DFT results

Compound & Symmetry & Case & Method & Remark & Result \\
\hline
Ru & P6$_3$/mmc, hexagonal & unsupported 1.17-nm-thick nanosheet with (10$\bar{1}$0) faces, made, 10 atomic layers, both faces Ru-terminated and cut 0.78 Å above the next layer, 300 K, current along [1-210] & PBEsol on rescaled r2SCAN geometries & not checked against measurements; functionals differ widely on its moments & Sharvin conductance per width G$_{Sh}$/W at a Fermi-level offset of -0.2 eV 19.4 G₀/nm; Sharvin conductance per width G$_{Sh}$/W at a Fermi-level offset of -0.1 eV 20.4 G₀/nm; Sharvin conductance per width G$_{Sh}$/W at a Fermi-level offset of +0.1 eV 20.6 G₀/nm; Sharvin conductance per width G$_{Sh}$/W at a Fermi-level offset of +0.2 eV 20.8 G₀/nm \\
NiSi & Pnma, orthorhombic & unsupported 1.79-nm-thick nanosheet with (100) faces, made, 28 atomic layers, both faces Si-terminated and cut 0.87 Å above the next Ni layer, 300 K, current along [010] & RPBE on rescaled r2SCAN geometries & not checked against measurements & Sharvin conductance per width G$_{Sh}$/W at a Fermi-level offset of -0.2 eV 12.3 G₀/nm; Sharvin conductance per width G$_{Sh}$/W at a Fermi-level offset of -0.1 eV 12.9 G₀/nm; Sharvin conductance per width G$_{Sh}$/W at a Fermi-level offset of +0.1 eV 11.3 G₀/nm; Sharvin conductance per width G$_{Sh}$/W at a Fermi-level offset of +0.2 eV 10.4 G₀/nm \\
NiAl & Pm$\bar{3}$m, cubic & unsupported 1.07-nm-thick nanosheet with (111) faces, made, 13 atomic layers, both faces Al-terminated, with 7.1 F atoms/nm² adsorbed in an ordered layer on the top face, 300 K, current along [1-21] & r2SCAN meta-GGA & not checked against measurements & ballistic electrical conductance per unit transverse length 9.09 G₀/nm; area-specific ballistic conductance G$_{bal}$/A 0.656 ×10¹⁵ S/m²; ballistic conductance per area normalized to the bulk value 0.627; (σ/τ)/(σ/τ)_bulk at equal constant τ 0.510; ballistic conductance normalised by that of the bare film for the same transport direction 0.967 \\
Cu & Fm$\bar{3}$m, cubic & unsupported 0.72-nm-thick nanosheet with (100) faces, made, 4 atomic layers, with 7.8 O atoms/nm² adsorbed in an ordered layer on the top face, 300 K, current along [001] & PBEsol on rescaled r2SCAN geometries & not checked against measurements & ballistic electrical conductance per unit transverse length 6.73 G₀/nm; area-specific ballistic conductance G$_{bal}$/A 0.732 ×10¹⁵ S/m²; ballistic conductance per area normalized to the bulk value 0.654; (σ/τ)/(σ/τ)_bulk at equal constant τ 0.546; ballistic conductance normalised by that of the bare film for the same transport direction 0.648 \\
MoP & P$\bar{6}$m2, hexagonal & unsupported 3.02-nm-thick nanosheet with (0001) faces, made, 19 atomic layers, both faces Mo-terminated, 300 K, current along [1-100] & PBEsol + non-self-consistent spin-orbit coupling on rescaled r2SCAN geometries & not checked against measurements & Sharvin conductance per width G$_{Sh}$/W at a Fermi-level offset of -0.2 eV 23.4 G₀/nm; Sharvin conductance per width G$_{Sh}$/W at a Fermi-level offset of -0.1 eV 24.5 G₀/nm; Sharvin conductance per width G$_{Sh}$/W at a Fermi-level offset of +0.1 eV 21.8 G₀/nm; Sharvin conductance per width G$_{Sh}$/W at a Fermi-level offset of +0.2 eV 21.0 G₀/nm \\
Rh & Fm$\bar{3}$m, cubic & unsupported 0.19-nm-thick nanosheet with (100) faces, made, 1 atomic layer, 300 K, current along [001] & RPBE on rescaled r2SCAN geometries & not checked against measurements & ballistic electrical conductance per unit transverse length 7.03 G₀/nm; area-specific ballistic conductance G$_{bal}$/A 2.83 ×10¹⁵ S/m²; ballistic conductance per area normalized to the bulk value 1.21; (σ/τ)/(σ/τ)_bulk at equal constant τ 1.14; percentage of ballistic conductance carried by majority-spin electrons 29 % \\
RhAl & Pm$\bar{3}$m, cubic & unsupported 1.05-nm-thick nanosheet with (110) faces, made, 5 atomic layers, with 8 F atoms/nm² adsorbed in an ordered layer on the top face, 300 K, current along [001] & PBEsol on rescaled r2SCAN geometries & not checked against measurements & Sharvin conductance per width G$_{Sh}$/W at a Fermi-level offset of -0.2 eV 9.73 G₀/nm; Sharvin conductance per width G$_{Sh}$/W at a Fermi-level offset of -0.1 eV 8.91 G₀/nm; Sharvin conductance per width G$_{Sh}$/W at a Fermi-level offset of +0.1 eV 6.90 G₀/nm; Sharvin conductance per width G$_{Sh}$/W at a Fermi-level offset of +0.2 eV 6.55 G₀/nm \\
Co & Fm-3m & free-standing 1.8 nm thick (111) film, 9 atomic layers, 300 K, current along [1-21] & r2SCAN on rescaled PBEsol geometries & not checked against measurements; a lower magnetic state may have been missed & Sharvin conductance per width G$_{Sh}$/W at a Fermi-level offset of -0.2 eV 25.6 G₀/nm; Sharvin conductance per width G$_{Sh}$/W at a Fermi-level offset of -0.1 eV 25.5 G₀/nm; Sharvin conductance per width G$_{Sh}$/W at a Fermi-level offset of +0.1 eV 25.5 G₀/nm; Sharvin conductance per width G$_{Sh}$/W at a Fermi-level offset of +0.2 eV 26.4 G₀/nm \\
RuAl & Pm$\bar{3}$m, cubic & unsupported 1.9-nm-thick nanosheet with (110) faces, made, 9 atomic layers, with 7.9 F atoms/nm² adsorbed in an ordered layer on the top face, 300 K, current along [1-10] & r2SCAN meta-GGA & not checked against measurements & ballistic electrical conductance per unit transverse length 20.6 G₀/nm; area-specific ballistic conductance G$_{bal}$/A 0.843 ×10¹⁵ S/m²; ballistic conductance per area normalized to the bulk value 0.619; (σ/τ)/(σ/τ)_bulk at equal constant τ 0.455 \\
Al$_3$Sc & Pm$\bar{3}$m, cubic & unsupported 1.88-nm-thick nanosheet with (110) faces, made, 13 atomic layers, both faces Al-terminated, 300 K, current along [001] & r2SCAN meta-GGA & not checked against measurements & ballistic electrical conductance per unit transverse length 12.3 G₀/nm; area-specific ballistic conductance G$_{bal}$/A 0.509 ×10¹⁵ S/m²; ballistic conductance per area normalized to the bulk value 0.876; (σ/τ)/(σ/τ)_bulk at equal constant τ 0.608 \\
Mo & Im-3m & free-standing 0.73 nm thick (111) film, 8 atomic layers, with 5.8 F atoms/nm² adsorbed in an ordered layer on the top face, 300 K, current along [10-1] & RPBE on rescaled r2SCAN geometries & not checked against measurements & Sharvin conductance per width G$_{Sh}$/W at a Fermi-level offset of -0.2 eV 5.24 G₀/nm; Sharvin conductance per width G$_{Sh}$/W at a Fermi-level offset of -0.1 eV 6.21 G₀/nm; Sharvin conductance per width G$_{Sh}$/W at a Fermi-level offset of +0.1 eV 4.59 G₀/nm; Sharvin conductance per width G$_{Sh}$/W at a Fermi-level offset of +0.2 eV 3.08 G₀/nm \\
CuAl2 & I4/mcm & free-standing 0.8 nm thick (100) film, 8 atomic layers, both faces Al-terminated and cut 1.09 Å above the next Al layer, with 3.5 F atoms/nm² adsorbed in an ordered layer on the top face, 300 K, current along [010] & RPBE on rescaled r2SCAN geometries & not checked against measurements & ballistic electrical conductance per unit transverse length 8.20 G₀/nm; area-specific ballistic conductance G$_{bal}$/A 0.779 ×10¹⁵ S/m²; ballistic conductance per area normalized to the bulk value 0.826; (σ/τ)/(σ/τ)_bulk at equal constant τ 0.687; ballistic conductance normalised by that of the bare film for the same transport direction 1.06 \\
IrAl & Pm$\bar{3}$m, cubic & unsupported 3.14-nm-thick nanosheet with (100) faces, made, 21 atomic layers, both faces Al-terminated, 300 K, current along [011] & RPBE on rescaled r2SCAN geometries & not checked against measurements & Sharvin conductance per width G$_{Sh}$/W at a Fermi-level offset of -0.2 eV 11.9 G₀/nm; Sharvin conductance per width G$_{Sh}$/W at a Fermi-level offset of -0.1 eV 13.1 G₀/nm; Sharvin conductance per width G$_{Sh}$/W at a Fermi-level offset of +0.1 eV 17.0 G₀/nm; Sharvin conductance per width G$_{Sh}$/W at a Fermi-level offset of +0.2 eV 21.6 G₀/nm \\
RuSi & Pm-3m & free-standing 0.76 nm thick (111) film, 9 atomic layers, both faces Si-terminated, 300 K, current along [1-21] & PBEsol on rescaled r2SCAN geometries & not checked against measurements & Sharvin conductance per width G$_{Sh}$/W at a Fermi-level offset of -0.2 eV 7.44 G₀/nm; Sharvin conductance per width G$_{Sh}$/W at a Fermi-level offset of -0.1 eV 7.32 G₀/nm; Sharvin conductance per width G$_{Sh}$/W at a Fermi-level offset of +0.1 eV 6.19 G₀/nm; Sharvin conductance per width G$_{Sh}$/W at a Fermi-level offset of +0.2 eV 4.04 G₀/nm \\
Ta & Im$\bar{3}$m, cubic & unsupported 1.17-nm-thick nanosheet with (110) faces, made, 5 atomic layers, with 6.5 O atoms/nm² adsorbed in an ordered layer on the top face, 300 K, current along [1-1-1] & RPBE on rescaled r2SCAN geometries & not checked against measurements & Sharvin conductance per width G$_{Sh}$/W at a Fermi-level offset of -0.2 eV 15.6 G₀/nm; Sharvin conductance per width G$_{Sh}$/W at a Fermi-level offset of -0.1 eV 15.3 G₀/nm; Sharvin conductance per width G$_{Sh}$/W at a Fermi-level offset of +0.1 eV 14.4 G₀/nm; Sharvin conductance per width G$_{Sh}$/W at a Fermi-level offset of +0.2 eV 14.0 G₀/nm \\
ZrN & Fm$\bar{3}$m, cubic & unsupported 0.23-nm-thick nanosheet with (100) faces, made, 1 atomic layer, 300 K, current along [011] & PBEsol on rescaled r2SCAN geometries & not checked against measurements; a slightly lower magnetic state may exist & ballistic electrical conductance per unit transverse length 4.59 G₀/nm; area-specific ballistic conductance G$_{bal}$/A 1.56 ×10¹⁵ S/m²; ballistic conductance per area normalized to the bulk value 1.36; (σ/τ)/(σ/τ)_bulk at equal constant τ 0.772 \\
NiSi2 & Fm-3m & free-standing 0.93 nm thick (111) film, 9 atomic layers, both faces Si-terminated and cut 0.78 Å above the next Ni layer, 300 K, current along [10-1] & r2SCAN meta-GGA & not checked against measurements & Sharvin conductance per width G$_{Sh}$/W at a Fermi-level offset of -0.2 eV 5.17 G₀/nm; Sharvin conductance per width G$_{Sh}$/W at a Fermi-level offset of -0.1 eV 5.44 G₀/nm; Sharvin conductance per width G$_{Sh}$/W at a Fermi-level offset of +0.1 eV 8.07 G₀/nm; Sharvin conductance per width G$_{Sh}$/W at a Fermi-level offset of +0.2 eV 9.10 G₀/nm \\
TaN & P$\bar{6}$m2, hexagonal & unsupported 1.78-nm-thick nanosheet with (10$\bar{1}$0) faces, made, 14 atomic layers, unlike faces with the top one Ta-terminated, 300 K, current along [1-210] & PBEsol on rescaled r2SCAN geometries & not checked against measurements & Sharvin conductance per width G$_{Sh}$/W at a Fermi-level offset of -0.2 eV 10.3 G₀/nm; Sharvin conductance per width G$_{Sh}$/W at a Fermi-level offset of -0.1 eV 11.6 G₀/nm; Sharvin conductance per width G$_{Sh}$/W at a Fermi-level offset of +0.1 eV 8.88 G₀/nm; Sharvin conductance per width G$_{Sh}$/W at a Fermi-level offset of +0.2 eV 7.28 G₀/nm \\
Nb & Im$\bar{3}$m, cubic & unsupported 1.17-nm-thick nanosheet with (110) faces, made, 5 atomic layers, 300 K, current along [1-1-1] & r2SCAN meta-GGA & not checked against measurements & ballistic electrical conductance per unit transverse length 20.6 G₀/nm; area-specific ballistic conductance G$_{bal}$/A 1.36 ×10¹⁵ S/m²; ballistic conductance per area normalized to the bulk value 0.736; (σ/τ)/(σ/τ)_bulk at equal constant τ 0.607 \\
CoSi & P2$_1$3, cubic & unsupported 1.75-nm-thick nanosheet with (100) faces, made, 32 atomic layers, both faces Co/Si-terminated and cut 1.32 Å above the next Co/Si layer, 300 K, current along the less conductive in-plane <100> axis & r2SCAN meta-GGA & not checked against measurements; magnetic here, unlike the bulk, perhaps spuriously; functionals differ widely on its moments & Sharvin conductance per width G$_{Sh}$/W at a Fermi-level offset of -0.2 eV 4.39 G₀/nm; Sharvin conductance per width G$_{Sh}$/W at a Fermi-level offset of -0.1 eV 3.22 G₀/nm; Sharvin conductance per width G$_{Sh}$/W at a Fermi-level offset of +0.1 eV 3.35 G₀/nm; Sharvin conductance per width G$_{Sh}$/W at a Fermi-level offset of +0.2 eV 3.33 G₀/nm \\
Ag & Fm$\bar{3}$m, cubic & unsupported 0.95-nm-thick nanosheet with (111) faces, made, 4 atomic layers, 300 K, current along [10-1] & r2SCAN meta-GGA & not checked against measurements & Sharvin conductance per width G$_{Sh}$/W at a Fermi-level offset of -0.2 eV 11.1 G₀/nm; Sharvin conductance per width G$_{Sh}$/W at a Fermi-level offset of -0.1 eV 11.3 G₀/nm; Sharvin conductance per width G$_{Sh}$/W at a Fermi-level offset of +0.1 eV 11.6 G₀/nm; Sharvin conductance per width G$_{Sh}$/W at a Fermi-level offset of +0.2 eV 11.6 G₀/nm \\
Ir & Fm$\bar{3}$m, cubic & unsupported 1.11-nm-thick nanosheet with (111) faces, made, 5 atomic layers, 300 K, current along [1-21] & PBEsol on rescaled r2SCAN geometries & not checked against measurements & Sharvin conductance per width G$_{Sh}$/W at a Fermi-level offset of -0.2 eV 26.3 G₀/nm; Sharvin conductance per width G$_{Sh}$/W at a Fermi-level offset of -0.1 eV 27.1 G₀/nm; Sharvin conductance per width G$_{Sh}$/W at a Fermi-level offset of +0.1 eV 25.0 G₀/nm; Sharvin conductance per width G$_{Sh}$/W at a Fermi-level offset of +0.2 eV 23.4 G₀/nm \\
CoAl & Pm$\bar{3}$m, cubic & unsupported 1.2-nm-thick nanosheet with (110) faces, made, 6 atomic layers, with 8.9 F atoms/nm² adsorbed in an ordered layer on the top face, 300 K, current along [1-10] & r2SCAN on rescaled PBEsol geometries & not checked against measurements & Sharvin conductance per width G$_{Sh}$/W at a Fermi-level offset of -0.2 eV 6.69 G₀/nm; Sharvin conductance per width G$_{Sh}$/W at a Fermi-level offset of -0.1 eV 6.41 G₀/nm; Sharvin conductance per width G$_{Sh}$/W at a Fermi-level offset of +0.1 eV 4.48 G₀/nm; Sharvin conductance per width G$_{Sh}$/W at a Fermi-level offset of +0.2 eV 4.45 G₀/nm \\
TiSi$_2$ & Fddd, orthorhombic & unsupported 1.07-nm-thick nanosheet with (001) faces, made, with a the shortest axis and c the longest, 5 atomic layers, with 5.1 N atoms/nm² adsorbed in an ordered layer on the top face, 300 K, current along [1-10] & r2SCAN meta-GGA & not checked against measurements & ballistic electrical conductance per unit transverse length 4.69 G₀/nm; area-specific ballistic conductance G$_{bal}$/A 0.341 ×10¹⁵ S/m²; ballistic conductance per area normalized to the bulk value 0.548; (σ/τ)/(σ/τ)_bulk at equal constant τ 0.306 \\
NbAs & I41md & free-standing 1.77 nm thick (001) film, 12 atomic layers, unlike faces with the top one Nb-terminated, with 8.3 F atoms/nm² adsorbed in an ordered layer on the top face, 300 K, current along the more conductive in-plane <100> axis & PBEsol + non-self-consistent spin-orbit coupling on rescaled r2SCAN geometries & not checked against measurements & ballistic electrical conductance per unit transverse length 7.98 G₀/nm; area-specific ballistic conductance G$_{bal}$/A 0.353 ×10¹⁵ S/m²; ballistic conductance per area normalized to the bulk value 7.60; (σ/τ)/(σ/τ)_bulk at equal constant τ 6.48 \\
Pt & Fm$\bar{3}$m, cubic & unsupported 2.26-nm-thick nanosheet with (111) faces, made, 10 atomic layers, 300 K, current along [10-1] & DFT (PBEsol) & not checked against measurements & ballistic electrical conductance per unit transverse length 55.2 G₀/nm; area-specific ballistic conductance G$_{bal}$/A 1.89 ×10¹⁵ S/m²; ballistic conductance per area normalized to the bulk value 0.884; (σ/τ)/(σ/τ)_bulk at equal constant τ 0.697 \\